With ωB97X-D3(BJ), we obtain for the reactant-side complex (gas-phase protolysis, Ti(OH)I₃ + H₂O → Ti(OH)₂I₂ + HI) (S = 0) a r_H–I (bond formed during the reaction) of 2.74 Å and a Mayer bond order for the hydrogen–iodine bond established in the course of the reaction of 0.04. With ωB97X-D3(BJ), we obtain for the reactant complex (RC) of the silylation CuI(g) + SiH₂Cl₂(g) → Cu(SiHCl₂)(g) + HI(g) (S = 0) a r_H–I (bond formed during the reaction) of 4.14 Å and a Mayer bond order for the hydrogen–iodine bond established in the course of the reaction of 0.00. With ωB97X-D3(BJ), we obtain for the transition state for the gas-phase protolysis reaction Hf(NH₂)I₃ + NH₃ → Hf(NH₂)₂I₂ + HI (reaction path with spin multiplicity 1) a forming H–I bond length of 1.67 Å and a BO_Mayer(H–I) of the forming bond of 0.81. With ωB97X-D3(BJ), we obtain for the pre-reaction complex of the gas-phase protolysis MoI₄ + HN(CH₃)₂ → Mo(N(CH₃)₂)I3 + HI (2S+1 = 3) a r_H–I (bond formed during the reaction) of 3.19 Å and a Mayer bond order for the hydrogen–iodine bond established in the course of the reaction of 0.00.